Simulation summary

When an O vacancy with Mg in place of Hf beside it near the interface of amorphous HfO2 on amorphous InGaZnO4 (at a depth of 0.0 Å in amorphous HfO2 from interface 1) is calculated with HISS (remark: one site in one model; includes a wider rearrangement of the stack; a lower structure may be missing; a hybrid's energy for a metal is a doubtful reference; not checked against measurements), the passivation reaction energy (negative if exothermic) exchanging atoms with hcp Mg and hcp Hf (Fermi level at mid-gap of amorphous InGaZnO4) is 6.77 eV.